First-principles data

| Crystal | Space group | Theory | V/N [Å^3/atom] |
|---|---|---|---|
| V2In | I4/mmm | DFT (LDA) | 15.1 |
| LaSeO₃F | P1̄ | SevenNet-0 (machine-learned potential) | 19.9 |